1. bare Co(0001), ordered monolayer of the phosphonic acid C10H6F17O3P (R-PO(OH)2 → RPO3H* + ½ H2, R = 1H,1H,2H,2H-perfluorodecyl), 3.81 molecules per nm², 2 per cell: rev-vdW-DF2 (remark: this kind of calculation missed its lab check) monolayer thickness (from the uncoated surface's top atom to the molecules', not counting H) 16.0 Å
2. bare Ga$_{2}$O$_{3}$(010) in its β phase, ordered monolayer of the amine C6H7N (R-NH2 → RNH2*, R = phenyl), 2.91 molecules per nm², 2 per cell: rev-vdW-DF2 (remark: this kind of calculation missed its lab check) monolayer thickness (from the uncoated surface's top atom to the molecules', not counting H) 5.1 Å
3. bare Ti(0001) surface, ordered monolayer of the thiol C4H10S (R-SH → RS* + ½ H2, R = butyl), 3.85 molecules per nm², 2 per cell: rev-vdW-DF2 (remark: this kind of calculation missed its lab check; r2SCAN+rVV10's magnetism here may be an artefact; without spin, though the layer may be magnetic) monolayer thickness (from the uncoated surface's top atom to the molecules', not counting H) 5.4 Å
4. bare NiAl(110), ordered monolayer of the alkyne C10H18 (R-C≡CH → RCC* + ½ H2, R = octyl), 3.46 molecules per nm², 2 per cell: rev-vdW-DF2 (remark: this kind of calculation missed its lab check) monolayer thickness (from the uncoated surface's top atom to the molecules', not counting H) 8.0 Å
5. bare hexagonal La$_{2}$O$_{3}$(0001), ordered monolayer of the sulfonic acid C18H38O3S (R-SO3H → RSO3* + H*, R = octadecyl, H* on a surface anion), 4.99 molecules per nm², 2 per cell: rev-vdW-DF2 (remark: this kind of calculation missed its lab check; includes a rearrangement of the surface) monolayer thickness (from the uncoated surface's top atom to the molecules', not counting H) 21.2 Å
6. bare Ni(111) surface, ordered monolayer of the thiol C11H24S (R-SH → RS* + ½ H2, R = undecyl), 5.5 molecules per nm², 2 per cell: rev-vdW-DF2 (remark: this kind of calculation missed its lab check) monolayer thickness (from the uncoated surface's top atom to the molecules', not counting H) 15.0 Å
7. bare Nb(110) surface, ordered monolayer of the amine C12H27N (R-NH2 → RNH2*, R = dodecyl), 5.21 molecules per nm², 2 per cell: rev-vdW-DF2 (remark: this kind of calculation missed its lab check) monolayer thickness (from the uncoated surface's top atom to the molecules', not counting H) 16.5 Å
8. H–Ge(111) (one H on each surface Ge), ordered monolayer of the alkene C6H12 (Ge-H* + R-CH=CH2 → Ge-CH2CH2R*, R = butyl), 4.81 molecules per nm², 2 per cell: rev-vdW-DF2 (remark: this kind of calculation missed its lab check) monolayer thickness (from the uncoated surface's top atom to the molecules', not counting H) 7.1 Å
9. hydroxylated α-Al2O3(0001), with 15.3 bridging OH per nm², ordered monolayer of the silanetriol C6H3F5O3Si (O-H* + R-Si(OH)3 → O-Si(OH)2R* + H2O, R = pentafluorophenyl), 2.56 molecules per nm², 1 per cell: rev-vdW-DF2 (remark: this kind of calculation missed its lab check; the silanes aren't cross-linked) monolayer thickness (from the uncoated surface's top atom to the molecules', not counting H) 6.0 Å
10. bare Al(111), ordered monolayer of the thiol C6H5F9S (R-SH → RS* + ½ H2, R = 1H,1H,2H,2H-perfluorohexyl), 2.9 molecules per nm², 1 per cell: rev-vdW-DF2 (remark: this kind of calculation missed its lab check) monolayer thickness (from the uncoated surface's top atom to the molecules', not counting H) 8.2 Å
11. bare tetragonal SrTiO3(001), TiO2-ended, ordered monolayer of the sulfonic acid C18H38O3S (R-SO3H → RSO3* + H*, R = octadecyl, H* on a surface anion), 3.3 molecules per nm², 1 per cell: rev-vdW-DF2 (remark: this kind of calculation missed its lab check) monolayer thickness (from the uncoated surface's top atom to the molecules', not counting H) 16.1 Å
12. pristine (110) surface of rutile TiO$_{2}$, ordered monolayer of the carboxylic acid C13H10O2 (R-COOH → RCOO* + H*, R = biphenyl-4-yl, H* on a surface anion), 5.23 molecules per nm², 2 per cell: rev-vdW-DF2 (remark: this kind of calculation missed its lab check; sensitive to the slab's thickness; not every molecule is bonded to the surface; protons moved, so the layer isn't quite the equation's product) monolayer thickness (from the uncoated surface's top atom to the molecules', not counting H) 10.8 Å
13. bare (100)-oriented ZrN surface, ordered monolayer of the amine C12H27N (R-NH2 → RNH2*, R = dodecyl), 3.82 molecules per nm², 2 per cell: rev-vdW-DF2 (remark: this kind of calculation missed its lab check) monolayer thickness (from the uncoated surface's top atom to the molecules', not counting H) 12.4 Å
14. bare (10$\bar{1}$0)-oriented AlN surface, ordered monolayer of the phosphonic acid C11H26NO3P (R-PO(OH)2 → RPO3H* + H*, R = 11-aminoundecyl, H* on a surface anion), 3.24 molecules per nm², 1 per cell: rev-vdW-DF2 (remark: this kind of calculation missed its lab check; protons moved, so the layer isn't quite the equation's product) monolayer thickness (from the uncoated surface's top atom to the molecules', not counting H) 12.0 Å
15. pristine (110) surface of rutile SnO$_{2}$, ordered monolayer of the amine C18H39N (R-NH2 → RNH2*, R = octadecyl), 2.33 molecules per nm², 1 per cell: rev-vdW-DF2 (remark: this kind of calculation missed its lab check; sensitive to the slab's thickness) monolayer thickness (from the uncoated surface's top atom to the molecules', not counting H) 10.0 Å